First-principles data

Within r2SCAN, Rb3AuF8 (space group P6_3mc) is found to have a V/N of 18.1 Å3/atom.
Within HSE06, ordered Hg0.5Zn0.5Cl (space group I4/mcm) is found to have a calculated bandgap of 0.89 eV.
C20H24N2O14Rb2 (space group P-1) was studied in r2SCAN+rVV10, where its effective mass of electrons in the layer plane equals 4.0 m₀, its electron DOS effective mass equals 6.6 m₀, its CB effective density of states at room temperature equals 4.3e+20 cm⁻³, its energy difference between the first and second conduction bands equals 1.56 eV, its effective mass (holes) equals 1.8 m₀ and its in-plane mh* equals 1.2 m₀.
Within r2SCAN shifted to the HSE06 gap, CuTa2O6 (copper(II) tantalate) (space group Pmmm) is found to have a refractive index n along [100] at λ = 589 nm of 2.24, a real part of the refractive index for E ∥ b at 589 nm of 2.18 and a refractive index n in the crystallographic c direction at λ = 589 nm of 2.19.
Within HSE06, C24H36N2O4S2 (space group P-1) is found to have a calculated Eg^dir of 4.76 eV and a calculated Eg (with SOC) of 4.76 eV.
CoPtGe (space group P21/m) was studied in r2SCAN, where its magnetic polarization J equals 0.40 T and its degree of spin polarisation at the Fermi energy equals -47 %.
Bi2FeGaO6 (space group P1) was studied in r2SCAN+U, where its modulus of rigidity equals 46.0 GPa, its elastic modulus equals 116 GPa, its Poisson coefficient equals 0.26, its density ρ equals 7.95 g/cm³, its bulk modulus under hydrostatic loading equals 74.8 GPa and its A^U equals 1.4.
Within HSE06, C4H6N4O4 (space group P-1) is found to have a calculated Eg^dir of 4.18 eV and a calculated Eg (with SOC) of 4.15 eV.